DFT results

A surface Zn atom (bonded to 3 O, and to O of the adsorbate; 1.6 Å below the adsorbate-free surface's top heavy atom) beside reacted acetic acid (split into C2H3O2 (on In and Zn) and H (on O)) on bare amorphous InGaZnO4 (coverage 0.86 per nm²) was studied in PBEsol ΔSCF on r²SCAN+rVV10 geometries (remark: its lab check passed, but had no case like this; one small patch, and a learned potential made the glass; its calibration, in a metal, may not carry over; other products may be lower), where its EB(Zn 2p3/2) (adsorbate-free surface E_vac = 0, calibrated to one experimental line) equals 1027.52 eV.
H2 adsorbed on amorphous SiO2 with 4.1 OH per nm², carrying the product of O-H* + MoCp2H2 → O-MoH(C5H5)2* + H2 (1.45 nm² cell, gas at 10 Pa) was studied in transition-state theory on ωB97M-V//r²SCAN+rVV10 (remark: not checked against measurements; one patch of a glass that a learned potential made; the precursor's own reaction is doubtful; the slab has a lower form), where its common logarithm of the fraction of sites occupied by the intact molecule at equilibrium at 250 °C, disregarding reactions equals -7.4.
Within r²SCAN molecular dynamics, one impact of a neutral 25 eV Ar atom on clean (110) surface of molybdenum (0° off-normal, 0 K slab, initial line of flight 1.56 and 1.68 Å from two Mo atoms of the top layer, depth z positive into the slab from the outermost host atom) (remark: one trajectory, not a mean) is found to have an instantaneous penetration depth of the projectile at 49.7 fs of -0.09 Å, an instantaneous penetration depth of the projectile at 118.2 fs of -1.04 Å, an instantaneous penetration depth of the projectile at 139.9 fs of -1.70 Å, an instantaneous penetration depth of the projectile at 160.2 fs of -2.35 Å and an instantaneous penetration depth of the projectile at 199.8 fs of -3.65 Å.
The reaction SiHCl3(g) + H* → SiHCl2* + HCl(g) (exchange with a surface group; the two bonds swap partners) at a surface Si atom at a step's edge on Si(001)-(2×1):H with non-rebonded SB steps (in-plane supercell area 4.73 nm²) was studied in HSE06-D3(BJ)//r²SCAN+rVV10 (remark: not checked against measurements), where its E_ads before reaction (negative = bound) equals -0.45 eV, its reaction energy ΔE, separated reactants → separated products equals 0.58 eV, its pre-desorption reaction energy, from separated reactants to adsorbed products equals 0.34 eV and its energy of desorption of the gaseous product equals 0.24 eV.
a freestanding nanosheet of polar Pmn2_1-phase HfO2 with (100) faces and 7 cation layers (bare slab, Miller indices for a 3.4 × 5.1 × 3.8 Å cell) was studied in r²SCAN+rVV10 (remark: not checked against measurements; it may have no barrier to the lower form; only metastable; the k-mesh can miss a band edge), where its mean electron affinity χ of the two faces, referenced to the bulk conduction band minimum equals 1.45 eV.